DFT results

With r²SCAN, we obtain for cubic Sc2AgZn (space group Fm-3m, No. 225) an interband imaginary permittivity ε″ at 0.5 eV of 18, an interband imaginary permittivity ε″ at 0.75 eV of 6.7, an interband imaginary permittivity ε″ at 1 eV of 6.3, an interband imaginary permittivity ε″ at 1.25 eV of 12, an interband imaginary permittivity ε″ at 1.5 eV of 12 and an interband imaginary permittivity ε″ at 2 eV of 10. Calculations on monoclinic In4Sn3Bi2 (space group C2/m, No. 12) with r²SCAN+rVV10 yield an interband imaginary permittivity ε″ at 0.5 eV of 184, an interband imaginary permittivity ε″ at 0.75 eV of 121, an interband imaginary permittivity ε″ at 1 eV of 82, an interband imaginary permittivity ε″ at 1.25 eV of 60, an interband imaginary permittivity ε″ at 1.5 eV of 43 and an interband imaginary permittivity ε″ at 2 eV of 24. Calculations on orthorhombic ScHfNi2Ga4 (space group Amm2, No. 38) with r²SCAN yield an interband imaginary permittivity ε″ at 3 eV of 14 and an interband imaginary permittivity ε″ at 5 eV of 13. With r²SCAN, we obtain for orthorhombic Y5ZrRh6 (space group Immm, No. 71) an interband imaginary permittivity ε″ at 0.5 eV of 70, an interband imaginary permittivity ε″ at 0.75 eV of 42, an interband imaginary permittivity ε″ at 1 eV of 31, an interband imaginary permittivity ε″ at 1.25 eV of 22, an interband imaginary permittivity ε″ at 1.5 eV of 16 and an interband imaginary permittivity ε″ at 2 eV of 9.8. Calculations on orthorhombic RbInTe (space group Cmcm, No. 63) with r²SCAN+rVV10 yield an interband imaginary permittivity ε″ at 3 eV of 6.2 and an interband imaginary permittivity ε″ at 5 eV of 5.9. Calculations on cubic TiCu2Au (space group F-43m, No. 216) with r²SCAN yield an interband imaginary permittivity ε″ at 0.5 eV of 54, an interband imaginary permittivity ε″ at 0.75 eV of 50, an interband imaginary permittivity ε″ at 1 eV of 28, an interband imaginary permittivity ε″ at 1.25 eV of 22, an interband imaginary permittivity ε″ at 1.5 eV of 20 and an interband imaginary permittivity ε″ at 2 eV of 14. With r²SCAN, we obtain for monoclinic Mg4AgIn7 (space group C2/m, No. 12) an interband imaginary permittivity ε″ at 3 eV of 5.1 and an interband imaginary permittivity ε″ at 5 eV of 1.1. With r²SCAN, we obtain for tetragonal CaZn2AlSi (space group I-4m2, No. 119) an interband imaginary permittivity ε″ at 3 eV of 19 and an interband imaginary permittivity ε″ at 5 eV of 6.3.